DFT results

At the LDA level, Ba2PTaO6 in P4/mmm, #123 shows a formation energy of -2.98 eV per atom. According to PBEsol, Nb6PtAl in Pm-3 has a formation energy of -0.33 eV per atom. According to PBE, RhCo in P-6m2 has a formation energy of 0.05 eV per atom. According to PBEsol, Co5Ni2SiGe3 in P-6m2, #187 has a formation energy of -0.28 eV per atom. According to PBE+D3(BJ), SnTi3N4Cl4 in Cmm2 has a formation energy of -1.24 eV per atom. At the PW91 level, ZrTiSi2 in Pmn21, #31 (remark: doubtful: it includes the strain energy of another functional's geometry) shows a formation energy of -0.82 eV per atom. According to PW91, GeO2 in I41/amd, #141 has a formation energy of -1.58 eV per atom. Experimentally, GeO2 (phase not stated) has a formation enthalpy of -128.6 kcal/mol (298 K). According to r²SCAN, TaMoCN in P3m1, #156 has a formation energy of -0.51 eV per atom. According to PBE, WTa3S7Se in P3m1, #156 (remark: doubtful: it includes the strain energy of another functional's geometry) has a formation energy of -1.01 eV per atom. At the PET-MAD-S 1.6 (machine-learned potential) level, HfSi4C5 in I-4, #82 shows a formation energy of -0.25 eV per atom. According to PET-OMat-S (machine-learned potential), TaReS4 in P-6m2, #187 (remark: doubtful: it includes the strain energy of another functional's geometry) has a formation energy of -0.66 eV per atom. According to r²SCAN, Li2GeS3 in Cc, #9 has a formation energy of -1.05 eV per atom. At the PBE level, LiAu2Sb2 in I4/mmm, #139 shows a formation energy of -0.09 eV per atom. At the PW91 level, ZrCdH3 in Cmcm, #63 (remark: doubtful: it includes the strain energy of another functional's geometry) shows a formation energy of -0.13 eV per atom. According to LDA, In3Ga5Se6S2 in P3m1, #156 (remark: doubtful: it includes the strain energy of another functional's geometry) has a formation energy of -0.54 eV per atom. According to PBE, TaAl5 in P6322 has a formation energy of -0.17 eV per atom. At the PBE level, rock salt PbSe shows a formation energy of -0.57 eV per atom. Measurements on it find a formation enthalpy of -100 kJ/mol (cubic, 298 K). At the optB88-vdW level, Ti5S2Se8 in P-3m1, #164 shows a formation energy of -1.27 eV per atom. According to PW91, CuPdNiIn in F-43m, #216 has a formation energy of -0.16 eV per atom. According to RPBE, PtCoSi4 in R-3m, #166 (remark: doubtful: it includes the strain energy of another functional's geometry) has a formation energy of -0.37 eV per atom. According to optB88-vdW, W2Sn2S3Se5 in Pm, #6 (remark: doubtful: it includes the strain energy of another functional's geometry) has a formation energy of -0.30 eV per atom. According to PBEsol, Ba3TiO5 in I4/mcm, #140 has a formation energy of -2.94 eV per atom. According to LDA, HfWO4 in Pc, #7 has a formation energy of -3.04 eV per atom. According to r²SCAN, FeAgSnSb in Pmn21 (remark: doubtful: it includes the strain energy of another functional's geometry) has a formation energy of 0.29 eV per atom.